According to PBE0-D3(BJ)/SMD//B3LYP-D4 with 12 explicit outer waters, the aqueous conversion of [TeO(OH)2(H2O)2] and C6H8O7 into [Te(C6H6O7)(OH)2(H2O)] with elimination of 2 H2O (ligand, in any protonation state: citrate) (remark: not checked against measurements, and ωB97M-V/SMD's mean absolute error on binding constants is 2.5 log units) has a common logarithm of the reaction equilibrium constant at 25 °C of 5.4.
At the r2SCAN ΔSCF level, an O atom (neighbours Zn at 1.95 Å (which has 4 O), In at 2.11 Å (5 O), In at 2.15 Å (6 O), In at 2.20 Å (6 O); 2.27 Å from the defect) at an O vacancy with one H 3.9 Å away (charge +1; as H on metal; the missing O was bonded to 1 In and 3 Zn; the metals nearest to the vacant site are Zn at 2.0 Å, Zn at 2.1 Å, Zn at 2.4 Å, In at 2.5 Å and In at 3.0 Å) in amorphous In-Ga-Zn oxide (In:Ga:Zn = 3:1:1) (remark: not checked against measurements; a learned potential made the glass; without the cell's charged background, about 0.2 eV higher per unit of positive charge) shows an oxygen 1s core-level binding energy minus its mean value in the film without defects of 0.41 eV.
At the LAK on r2SCAN geometries level, an In atom (bonded to 5 O; 3.29 Å from the defect) at interstitial H (charge -1; as H on metal; nearest metals Ga at 1.7 Å, Ga at 1.8 Å, Ga at 2.7 Å, Ga at 3.2 Å and Ga at 3.2 Å) in amorphous In-Ga oxide (In:Ga = 1:5) (remark: such values missed their lab check, which had only other elements; a learned potential made the glass; usually not the lowest form at this charge) shows a QCC C_Q for In-115 of -171 MHz.
According to DD-r2SCAN, a defect pair of a substitutional arsenic impurity and a substitutional arsenic impurity in diamond cubic Si (net spin 1 μB at charge +1 and 0 μB at charge 0) (remark: it has rearranged away from the named sites; the pair isn't bound at some charges) has a charge-state transition level (+/0) referenced to the VBM of 0.87 eV and a donor ionization energy (+/0) of 0.28 eV.
At the PBEsol on r2SCAN geometries level, Au substituted at the Ru position in non-crystalline Ru46W28N26 (mean over sites) (remark: not checked against measurements; a learned potential made the glass; only 2 sites gave a value) shows a site-substitution energy against elemental bulk Au and Ru of 0.64 eV.
At the r2SCAN-D4//ωB97X-D3(BJ) level, the gas-phase dissociative ionization e⁻ + YCl3(PMe3) → YCl3 + PMe3⁺ + 2 e⁻ (remark: not checked against measurements) shows a reaction threshold energy from thermochemistry at 0 K of 9.00 eV.
According to vdW-DF2, NiCp2 adsorbed on TiN(111), with a full layer of NH in the places of the next N (coverage 1.08 per nm², intact) (remark: not checked against measurements; an idealized termination) has a ΔE_ads (negative means binding) of -0.51 eV.
According to harmonic transition-state theory on r2SCAN+rVV10//rev-vdW-DF2, the reaction Mo(CO)5* → Mo(CO)4* + CO* on Mo/N-terminated β-Mo2N(001) (remark: the same calculation in rev-vdW-DF2 missed its lab check on barriers; only an estimate, as no saddle converged) has a log10 k_fwd (s⁻¹) at 200 °C of 12.1, a log10 k_fwd (s⁻¹) at 300 °C of 12.1 and a log10 k_fwd (s⁻¹) at 400 °C of 12.1.
At the LAK on r2SCAN geometries level, a Zn atom (bonded to 4 O; 3.76 Å from the defect) at an O vacancy with one H 2.1 Å away (charge -1; as H on metal; the missing O was bonded to 2 Ga and 1 Zn; the metals nearest to the vacant site are Ga at 1.4 Å, Ga at 1.4 Å, Zn at 2.1 Å, In at 3.1 Å and Zn at 3.1 Å) in a-In–Ga–Zn–O with cation ratio In:Ga:Zn = 1:1:2 (remark: such values missed their lab check; a learned potential made the glass; metals trap two of the electrons, and in HSE06 such forms are almost never as stable as charge +1) shows a QCC C_Q for Zn-67 of -11.0 MHz.
At the optB88-vdW on rev-vdW-DF2 geometries level, an ordered monolayer of the carboxylic acid C7HF5O2 (R-COOH → RCOO* + H*, R = pentafluorophenyl, H* on a surface anion) on bare anatase TiO2(101) (3.45 molecules per nm², 2 per cell) (remark: this kind of calculation missed its lab check; such changes were mostly too negative) shows a coating-induced vacuum level shift without band bending of 0.00 eV.
According to rev-vdW-DF2, atomic Cl adsorbed on Si-terminated NbSi2(10-12) precovered with 3.9 N per nm² (1.53 nm² cell) (remark: this method missed its lab check on clean surfaces; the surface itself rearranges; the layer rearranges into a lower form than its reference; the search may have missed a lower arrangement of the layer) has a binding energy to the surface (negative if bound) of -3.76 eV and a ΔE_ads relative to the clean surface (positive = weaker adsorption) of -0.03 eV.
At the ωB97X-D3(BJ) level, the gas-phase silylation TS for W(CH3)6 + Si2H6 → W(SiH3)(CH3)5 + SiH3CH3 (singlet path) shows an imaginary-mode wavenumber (magnitude) of 80 cm^-1, a r_W–Si (extra reactant–reactant bond) of 2.79 angstrom, a Mayer bond index of the additional W–Si bond joining the two reactants of 0.39, a C···Si separation in the shorter of the additional bonds joining the reactants of 2.55 angstrom, a MBO(C–Si) for the shorter additional inter-reactant bond of 0.18 and a C–Si bond length for the longer additional bond between the two reactants of 2.65 angstrom.
According to PBEsol (partly with r2SCAN force constants) + T-matrix and Boltzmann transport, Mn on Ga's site in beta-Ga2O3 (C2/m) (octahedral Ga site, charge +1, 3 unpaired electrons, no free-carrier scattering, 1e20 defects/cm³, axes b < c < a) (remark: the same calculation in r2SCAN missed its lab check on dopants that give free carriers; the defect's scattering is probably a little low; leaves out scattering by the defect's spin or reorientation) has an a-axis phonon thermal conductivity at 300 K of 12.2 W m-1 K-1, a phonon thermal conductivity in the b direction at 300 K of 20.2 W m-1 K-1 and a κph (⊥ ab, T = 300 K) of 16.0 W m-1 K-1.
According to DFT (r2SCAN), an O atom (bonded to 2 In and 2 Zn; 3.79 Å from the defect) at an O vacancy (charge 0; the missing O was bonded to 3 In and 1 Zn; nearest metals Zn at 1.8 Å, In at 1.8 Å, In at 2.5 Å, In at 2.7 Å and Zn at 3.8 Å) in amorphous indium-zinc oxide (2:1 In:Zn) (remark: not checked against measurements; a learned potential made the glass; with the core hole its sign may differ) has an O 1s binding energy shift without final-state effects, relative to the O average in the defect-free film of 0.01 eV and an initial-state O 1s core-level binding energy shift relative to the same atom in the defect-free structure of -0.01 eV.
At the PBE0-D3(BJ) on r2SCAN+rVV10 geometries level, the reaction Te-O + HF → Te-F + H-O of one molecule with one Te-O bond in amorphous TeO2 (at the bond with the lowest transition state found) (remark: barely checked against measurements; a learned potential made the glass; probably about 0.2 eV too low, to judge by coupled cluster on molecules; the molecule may have easier ways to react) shows an ETS − E(lowest state of the molecule beside the bond) of 0.61 eV.
At the DFT (r2SCAN) level, a Si dangling bond (backed by two O and one Si) with added O near the interface of SiO2 on Si0.75Ge0.25(110) strained to Si (1.4 Å into the amorphous SiO2 from interface 1) (remark: one site in one model; the site was built around H, so may be tight; a lower structure may be missing; the passivant also bonds to other atoms; not checked against measurements) shows a passivation energy referenced to molecular O2 (negative = exothermic, EF at mid-gap of Si0.75Ge0.25) of -5.07 eV and a passivation reaction energy (negative if exothermic) from H2O, releasing H2 (Fermi level at mid-gap of Si0.75Ge0.25) of -2.59 eV.